DFT results

Within r2SCAN+rVV10, the etch step (*Si)(*SiH)2Si(OH) + H2O(g) → (*SiH)2Si(OH)2 + *SiH (H2O breaking the Si-Si back bond) on (110)-oriented silicon in which every top surface atom carries one H atom (simulation box with 1.25 nm² in-plane area) (remark: its k-points omit Γ, so the gap may be too wide) is found to have a position of the slab's highest filled level prior to reaction, with the vacuum level set to zero of -5.38 eV and a LUMO level of the slab before the etch step (E$_{vac}$ = 0) of -3.31 eV.

The etch step (*O)Si(CH3)3 + HF(g) → *OH + SiF(CH3)3(g) (HF breaking the last Si-O back bond) on α-cristobalite SiO2(101) with 4.9 single silanols per nm² (1.63 nm² cell) was studied in r2SCAN+rVV10, where its position of the slab's highest occupied electronic level after the step and loss of any gaseous product (vacuum level set to zero) equals -8.31 eV, its lowest unoccupied orbital energy ε$_{LUMO}$ of the slab relative to E$_{vac}$ (post-step, any volatile product removed) equals -1.60 eV and its post-reaction outward dipole of the simulation cell minus that of the pre-reaction surface (any gas-phase product excluded) equals -0.22 e Å.

The etch step (*N)2(*NH)Si(NH2) + H2O(g) → (*N)2(*NH)Si(OH) + NH3(g) (H2O replacing NH2) on a-Si$_{3}$N$_{4}$ with 4.3 NH$_{2}$/nm² and 4.3 NH/nm² (reaction site: Si, initial bonds to N: 1.71, 1.71, 1.81 and 1.85 Å, bond broken: 1.71 Å, cell area: 1.16 nm²) was studied in r2SCAN+rVV10 (remark: one patch of a glass that a learned potential made; one site of one small amorphous model; the surface is metastable, as it has a lower form), where its position of the slab's highest filled level prior to reaction, with the vacuum level set to zero equals -4.52 eV and its LUMO level of the slab before the etch step (E$_{vac}$ = 0) equals -0.78 eV.